Simulation summary

zincblende InP (space group No. 216)
functional: LDA
hole eff. mass (directional harmonic avg.): 0.114 m₀
lab value: hole mass 0.64 m_e (weighted average)

rutile GeO2 (space group No. 136), pressure: 6 GPa
functional: PBEsol
hole eff. mass (directional harmonic avg.): 1.242 m₀
G_Hill: 133.9 GPa
isotropic Young's modulus in the Voigt–Reuss–Hill (VRH) scheme: 343.1 GPa
single-crystal elastic constant C11: 319.7 GPa
single-crystal elastic constant C12: 219.7 GPa
lab value: GeO2 (rutile structure, P42/mnm) at ambient pressure: shear modulus 150.8 GPa (298 K, isotropic average), C11 337.2 GPa (298 K), C12 188.2 GPa (298 K); GeO2 (tetragonal, P42/mnm) at ambient pressure: Young's modulus 378 GPa

GaBP2 (space group No. 115)
functional: PBE
hole eff. mass (directional harmonic avg.): 0.245 m₀

cubic BN
functional: r²SCAN
hole eff. mass (directional harmonic avg.): 0.503 m₀

2H-SnS2 (space group P-3m1), +2% biaxial strain in the (0001) plane
functional: PBE+D3
hole eff. mass (directional harmonic avg.): 0.347 m₀
energy difference ΔE with respect to the unstrained lattice: 7.610 meV per atom
⟨σ∥⟩ (tension positive): 2.536 GPa

BAlN2 (space group No. 166)
functional: PBEsol
hole eff. mass (directional harmonic avg.): 0.680 m₀

alpha-AlH3, pressure: 10 GPa
functional: GLLB-SC
hole eff. mass (directional harmonic avg.): 0.797 m₀

calcite (CaCO3), pressure: 20 GPa
functional: PBE
hole eff. mass (directional harmonic avg.): 2.277 m₀

CaF2 (space group No. 225)
functional: PBEsol
hole eff. mass (directional harmonic avg.): 1.899 m₀

Rb4BrF3 (space group No. 221)
functional: revPBE
remark: doubtful
hole eff. mass (directional harmonic avg.): 3.711 m₀

NaLi3Br4 (space group No. 221)
functional: PBEsol
remark: doubtful
hole eff. mass (directional harmonic avg.): 0.866 m₀

ScInN2 (space group No. 160)
functional: revPBE
hole eff. mass (directional harmonic avg.): 0.950 m₀